{"compound": "silver antimony sulfide", "space_group": "Pnma", "method": "HSE06", "theoretical density [g cm⁻³]": 5.090, "avg. NN distance r_NN [Å]": 2.489, "unit-cell parameter a [Å]": 6.294, "length of lattice vector b [Å]": 3.883, "unit-cell edge length c [Å]": 15.68, "average distance d_avg from Ag to the 4 nearest atoms [Å]": 2.586, "experiment": "AgSbS2 (miargyrite, C2/c): density 5.29 g/cm³ (calculated from X-ray cell)"}